crystal	case	theory	remark	result
bare monoclinic WO3(001)	ordered monolayer of the thiol C12H23F3S (R-SH → RS* + H*, R = 12,12,12-trifluorododecyl, H* on a surface anion), 3.69 molecules per nm², 2 per cell	r2SCAN+rVV10 on rev-vdW-DF2 geometries	not checked against measurements; protons moved, so the layer isn't quite the equation's product	reaction energy per molecule (from the uncoated surface and the gas, negative if favourable) -1.92 eV
pristine (0001) facet of Ru	ordered monolayer of the sulfonic acid C8H18O3S (R-SO3H → RSO3* + ½ H2, R = octyl), 2-molecule cell, 4.54 molecules/nm²	rev-vdW-DF2	not checked against measurements	reaction energy per molecule (from the uncoated surface and the gas, negative if favourable) -2.40 eV; reaction energy per area (from the uncoated surface and the gas, negative if favourable) -10.9 eV/nm²; work function of the uncoated surface 5.34 eV
pristine α-Al₂O₃(0001)	ordered monolayer of the thiol C11H24OS (R-SH → RS* + H*, R = 11-hydroxyundecyl, H* on a surface anion), 1-molecule cell, 2.56 molecules/nm²	rev-vdW-DF2	not checked against measurements	reaction energy per molecule (from the uncoated surface and the gas, negative if favourable) -2.25 eV; reaction energy per area (from the uncoated surface and the gas, negative if favourable) -5.7 eV/nm²
pristine (1̄11) facet of monoclinic-phase HfO₂	ordered monolayer of the phosphonic acid C2H7O3P (R-PO(OH)2 → RPO3H* + H*, R = ethyl, H* on a surface anion), 1-molecule cell, 2.29 molecules/nm²	optB88-vdW on rev-vdW-DF2 geometries	not checked against measurements; protons moved, so the layer isn't quite the equation's product	reaction energy per molecule (from the uncoated surface and the gas, negative if favourable) -3.90 eV
pristine (0001) facet of Co	ordered monolayer of the phosphonic acid C6H7O3P (R-PO(OH)2 → RPO3* + H2, R = phenyl), 1-molecule cell, 3.17 molecules/nm²	optB88-vdW on rev-vdW-DF2 geometries	not checked against measurements	reaction energy per molecule (from the uncoated surface and the gas, negative if favourable) -1.73 eV
pristine (101) face of TiO₂ in the anatase structure	ordered monolayer of the thiol C12H26S (R-SH → RS* + H*, R = dodecyl, H* on a surface anion), 1-molecule cell, 2.58 molecules/nm²	r2SCAN+rVV10 on rev-vdW-DF2 geometries	not checked against measurements; protons moved, so the layer isn't quite the equation's product	reaction energy per molecule (from the uncoated surface and the gas, negative if favourable) -1.83 eV
bare Cu(111)	ordered monolayer of the thiol C7H8S (R-SH → RS* + ½ H2, R = benzyl), 3.64 molecules per nm², 1 per cell	BEEF-vdW on rev-vdW-DF2 geometries	not checked against measurements; without the metal adatoms that real thiolates bind	reaction energy per molecule (from the uncoated surface and the gas, negative if favourable) -1.06 eV
pristine (110) facet of Ta	ordered monolayer of the thiol C4H10S (R-SH → RS* + ½ H2, R = butyl), 1-molecule cell, 4.35 molecules/nm²	optB88-vdW on rev-vdW-DF2 geometries	not checked against measurements	reaction energy per molecule (from the uncoated surface and the gas, negative if favourable) -3.06 eV
pristine (111) facet of Pt	ordered monolayer of the thiol C6H6S (R-SH → RS* + ½ H2, R = phenyl), 1-molecule cell, 3.75 molecules/nm²	optB88-vdW on rev-vdW-DF2 geometries	not checked against measurements	reaction energy per molecule (from the uncoated surface and the gas, negative if favourable) -1.83 eV
clean TiN(100) surface	ordered monolayer of the thiol C11H24S (R-SH → RS* + ½ H2, R = undecyl), 2-molecule cell, 4.48 molecules/nm²	BEEF-vdW on rev-vdW-DF2 geometries	not checked against measurements	reaction energy per molecule (from the uncoated surface and the gas, negative if favourable) -1.54 eV; work function of the uncoated surface 3.14 eV
pristine (111) facet of Ni	ordered monolayer of the thiol C2H6S (R-SH → RS* + ½ H2, R = ethyl), 1-molecule cell, 3.85 molecules/nm²	optB88-vdW on rev-vdW-DF2 geometries	not checked against measurements	reaction energy per molecule (from the uncoated surface and the gas, negative if favourable) -1.73 eV
pristine (110) facet of Mo	ordered monolayer of the carboxylic acid C5H10O2 (R-COOH → RCOO* + ½ H2, R = butyl), 2-molecule cell, 4.09 molecules/nm²	rev-vdW-DF2	not checked against measurements; a carboxylate has bent over, and binds through its carbon too	reaction energy per molecule (from the uncoated surface and the gas, negative if favourable) -2.57 eV; reaction energy per area (from the uncoated surface and the gas, negative if favourable) -10.5 eV/nm²